crystal & symmetry & case & theory & remark & result \\
\hline
Cr5S8 & C2/m & (20-1) surface, ending in half a plane of Cr over 3 S & r²SCAN & - & m$_{loc}$ of the uppermost Cr sites 2.51 μB \\
ThCl4 & I41/amd & Cl vacancy & r²SCAN+rVV10 with HSE06 band edges & further charges may be stable & spectral width of the emission at T = 300 K (h⁺ capture, initial q = 0) 0.52 eV \\
molybdenite (MoS$_2$) & P6$_3$/mmc & Sn substitutional on Mo, growth conditions giving the lowest defect formation energy & r²SCAN+rVV10 with HSE06 band edges & - & formation energy for E$_F$ in the middle of the band gap 3.56 eV \\
ordered Mg$_{0.5}$Hg$_{0.5}$O & R$\bar{3}$m & Hg vacancy & r²SCAN with HSE06 band edges & - & number of unpaired electrons per defect of charge +2 2; number of unpaired electrons per defect of charge +1 1; number of unpaired electrons per defect of charge 0 0.00; number of unpaired electrons per defect of charge -1 1; number of unpaired electrons per defect of charge -2 0.00 \\
BaAgAs & P6$_3$/mmc & interstitial Ba, growth conditions giving the lowest defect formation energy & r²SCAN+rVV10 with HSE06 band edges & - & formation energy for E$_F$ in the middle of the band gap 4.46 eV \\
SrMgF4 & Cmc21 & (010) surface, ending in F over SrF & r²SCAN & - & theoretical band gap at the surface 7.38 eV \\
beta-Ga$_2$O$_3$ & - & C substitutional on O complexed with a Ti substitutional on Ga & HSE & - & metastable transition level ε(+1/0) measured from the VBM 3.31 eV; metastable transition level ε(+1/0) measured down from the CBM 0.87 eV; metastable transition level ε(0/-1) measured from the VBM 3.16 eV; metastable transition level ε(0/-1) measured down from the CBM 1.03 eV \\
LaV0.25Y0.75O3 & P21/c & random alloy & r²SCAN+U & - & mean absolute spin magnetic moment within V atomic spheres 1.54 μB \\
alpha-Bi$_2$Ti$_4$O$_{11}$ & - & antisite Bi on the Ti sublattice, frac. coords [0.15, 0.26, 0.02], Wyckoff symbol 8f & r²SCAN with HSE06 band edges & - & zero-phonon line energy E$_{ZPL}$ for capture of a hole by the defect with charge 0 2.18 eV; Franck–Condon relaxation energy on hole trapping by the 0 charge state 1.21 eV; mean energy of the phonons coupled to hole capture by a centre of charge 0 47 meV; classical NMP hole-capture barrier (initial charge state 0) 0.20 eV; peak photon energy emitted if hole capture by the 0 charge state is radiative 0.98 eV; spectral width of the emission at T = 300 K (h⁺ capture, initial q = 0) 0.66 eV \\
Ti4CN3 & Pm-3m & N migration by the vacancy mechanism, path: the easiest & r²SCAN on a learned potential's paths & - & diffusion barrier 4.01 eV \\
orthorhombic ZnSb & Pbca & - & r²SCAN with HSE06 band edges & - & p-type doping limit above the VBM -0.52 eV; n-type Fermi-level limit below the conduction band edge 0.16 eV \\
Cr$_5$Se$_8$ & C2/m & (11$\bar{1}$) surface, outermost layer Se, subsurface Se, Cr, Cr and 2 Se & r²SCAN & - & surface energy 0.45 J/m^2 \\
LiSmGe & P$\bar{6}$2m & (10$\bar{1}$0) surface, outermost layer Sm, subsurface Ge & r²SCAN & - & outward relaxation of surface Sm atoms relative to the slab center -0.12 angstrom \\
Al$_2$O$_3$ & - & interstitial Be ($\mathrm{Be_{i}}$) diffusion, corundum, 2+ charge state & RPA+ on r²SCAN's orbitals & this method missed its lab check & migration energy for three-dimensional diffusion 1.86 eV \\
ScPSe$_3$S & P$\bar{1}$ & Sc vacancy & r²SCAN+rVV10 with HSE06 band edges & - & transition level ε(-1/-2) measured from the VBM 1.55 eV; transition level ε(-1/-2) measured down from the CBM 0.45 eV; transition level ε(-2/-3) measured from the VBM 1.71 eV; transition level ε(-2/-3) measured down from the CBM 0.29 eV \\
orthorhombic-I ZrO$_2$ & - & O vacancy, Wyckoff position 8c at (0.13, 0.71, 0.37) & r²SCAN with HSE06 band edges & further charges may be stable & spectral width of the emission at T = 300 K (h⁺ capture, initial q = +1) 0.63 eV \\
C & - & As migration by the interstitial mechanism, diamond-cubic, charge -1 & CCSD(T) embedded in RPA+ & The program warned of excitonic_instability at the lowest form or on the highest hop, so an electronic state may not be the lowest; At the highest saddle the closed shell isn't the lowest electronic state; If the spin changes on the way, to 2 unpaired electrons, the barrier in r2SCAN could be as low as 7.31 eV; If the spin changes on the way, to 2 unpaired electrons, the barrier in HSE06 could be as low as 7.57 eV; r2SCAN's value in the smaller cell, where this and the later corrections are taken, differs from the larger cell's by 0.47 eV; HSE06's own value at that k-point differs by 0.75 eV from that with the cell's usual sampling, so the defect's levels disperse or its state differs; The program warned of embedding_orbital_count_uncertain & migration energy for three-dimensional diffusion 8.15 eV \\
Ru$_4$Al$_{13}$ & C2/m & (40$\bar{1}$) surface, outermost layer 4 Al (out of Ru$_2$Al$_9$), subsurface 2 Al, Ru$_2$Al$_5$ (out of Ru$_2$Al$_9$) and Al & r²SCAN & - & vacuum work function 4.12 eV \\
ZnBe$_3$Te$_4$ & P$\bar{4}$3m & antisite Te on the Zn sublattice & r²SCAN with HSE06 band edges & - & zero-phonon line energy E$_{ZPL}$ for capture of a hole by the defect with charge -1 1.73 eV; Franck–Condon relaxation energy on hole trapping by the -1 charge state 0.78 eV; mean energy of the phonons coupled to hole capture by a centre of charge -1 16 meV; Huang–Rhys factor (lower bound) for hole capture in the -1 charge state 47.8; classical NMP hole-capture barrier (initial charge state -1) 0.29 eV; peak photon energy emitted if hole capture by the -1 charge state is radiative 0.95 eV \\
W$_{0.65}$V$_{0.35}$S$_2$ & R3m & randomly mixed alloy & r²SCAN+rVV10 & - & average tungsten–sulfur nearest-neighbour (NN) separation 2.40 angstrom; average vanadium–sulfur nearest-neighbour (NN) separation 2.36 angstrom \\
BaLa$_2$PtO$_5$ & P4/mbm & La vacancy & r²SCAN with HSE06 band edges & further charges may be stable & transition level ε(-2/-3) measured from the VBM 0.83 eV; transition level ε(-2/-3) measured down from the CBM 2.84 eV \\
orthorhombic Y$_2$W$_3$O$_{12}$ & - & - & r²SCAN & - & average volume per atom 21.1 Å^3/atom \\
PdSeO$_3$ & C2/m & F substitutional on O, 8j site, fractional coordinates 0.22, 0.31, 0.71, in equilibrium with the competing phases the host would decompose into & r²SCAN+rVV10 with HSE06 band edges & - & formation energy for E$_F$ in the middle of the band gap 1.27 eV \\
AgZn$_2$AlSe$_4$ & I$\bar{4}$2m & F substitutional on Se & HSE & - & transition level ε(+1/-1) measured from the VBM 2.04 eV; transition level ε(+1/-1) measured down from the CBM 0.17 eV \\
α-CaF$_2$ & - & Y substitutional on Ca complexed with interstitial F & PBE0 & the host may rearrange around Y_Ca–F_i(-1) & E$_b$ ($\mathrm{Y_{Ca}}^{0}$ + $\mathrm{F_{i}}^{-1}$ → ($\mathrm{Y_{Ca}}$-$\mathrm{F_{i}}$)$^{-1}$, energy released on pairing) 0.38 eV \\
BaMg$_2$Se$_3$ & Immm & (011) surface, outermost layer a half layer of Ba, subsurface Se & r²SCAN+rVV10 & - & theoretical band gap at the surface 1.97 eV \\
hafnon (HfSiO$_4$) & - & Al substitutional on Si complexed with antisite Si on the Hf sublattice & HSE & Al_Si–Si_Hf can rearrange into a lower defect; the host may rearrange around Al_Si–Si_Hf(+2); the host may rearrange around Si_Hf(+2) & E$_b$ (p-type limit, E$_F$ = E$_v$, energy released on pairing) 0.59 eV \\
rutile SnO$_2$ & - & N substitutional on O complexed with interstitial H & HSE & N_O–H_i(+5) may not be converged; the host may rearrange around N_O–H_i(+5) & net spin magnetic moment m$_s$ at defect charge +5 1 μB \\
Cu$_2$CdSiSe$_3$S & Cm & vanadium substitutional on Cu, growth conditions giving the lowest defect formation energy & r²SCAN with HSE06 band edges & - & formation energy for E$_F$ in the middle of the band gap 2.06 eV \\
Y3ONS2 & C2/m & interstitial H & r²SCAN with HSE06 band edges & - & transition level ε(+1/-1) measured from the VBM 2.33 eV; transition level ε(+1/-1) measured down from the CBM 0.90 eV \\
Ag$_2$GeSeS$_2$ & Cmc2$_1$ & (110) surface, outermost layer GeSeS, subsurface Ag, from the bulk band edges & HSE & - & ionization potential 6.21 eV \\
Mg$_2$Si$_2$As$_3$P & C2 & (100) surface, outermost layer a half layer of As, subsurface MgSi, from the bulk band edges & r²SCAN & - & EA 4.08 eV \\